| formula | space group | method | theoretical minimum direct energy gap [eV] |
|---|---|---|---|
| GeSSeSn | Pm | hybrid DFT (HSE06) | 1.294 |